DFT results

At the DFT (r2SCAN) level, a (11-20)-oriented surface of trigonal Pb2 S1 Sn1 Te2 (P-3m1) (film thickness 8.8 Å) shows an average nearest-neighbor distance of 2.851 Å, a slab thickness d between the centres of the outermost atoms of 6.929 Å and a minimum nearest-neighbour distance of 2.744 Å.
At the DFT (r2SCAN) level, tetragonal Ir4 Mg3 Zr1 (P4/mmm) shows a mean density of states in a window of roughly ±0.4 eV centred on EF of 0.366 states/eV per atom.
At the HISS level, a neutral F vacancy defect (Vac_F) in tetragonal F4 O2 Rb2 Te1 (I4/m) (supercell of 36 atoms) shows a calculated largest gap near EF of 3.144 eV, a calculated occupied-unoccupied gap of 3.144 eV, a net spin magnetisation per cell of 1 Bohr magnetons and a maximum spin magnetic moment on a single atom of 0.310 Bohr magnetons.
At the DFT (r2SCAN) level, BaSrCu3O5 (Amm2) shows a formation energy of -1.65 eV/atom.
According to DFT (LDA), a (001)-oriented surface of cubic Ca3 Cu4 Ga4 (I-43m) (film thickness 11.1 Å) has a workfunction of 4.40 eV.
According to hybrid DFT (HSE06), monoclinic Ca1 Ga1 Pd6 Sr1 (Cm) has a cell volume per atom of 18.8 Å^3/atom.
According to PET-OMAD-S (machine-learned potential), BaPdZnAl (R3m) (remark: without LO-TO splitting) has a highest phonon wavenumber at q = 0 (without LO–TO splitting) of 282 cm-1.
At the r²SCAN+D3(BJ) level, BaSrRhO3 (C2/m) shows a mean density of states in a window of roughly ±0.4 eV centred on EF of 0.374 states/eV per atom.